When MgHgZn3Se5 (Imm2) is calculated with hybrid DFT (HSE06), the calculated E_g (direct) is 1.752 eV.

When Ti2Fe2Co2AlGa (P-4m2) is calculated with TPSS (remark: doubtful: the gap is so narrow that the bands may be crossed or inverted), the calculated E_g (direct) is 0.071 eV.

When a sheet of Mo2S3Te is calculated with DFT (LDA), the calculated E_g (direct) is 1.559 eV.

We ran AM05 on antifluorite Mg2C (+1% strain applied along the [111] axis) and found that its calculated E_g (direct) is 1.475 eV.